First-principles data

Ba1 O7 Te2 Zr1 (Ama2) by r2SCAN+rVV10 → net spin moment 0.00 μB/atom
GeSi9C10 (Pmm2) by DFT-r2SCAN → net spin moment 0.00 μB/atom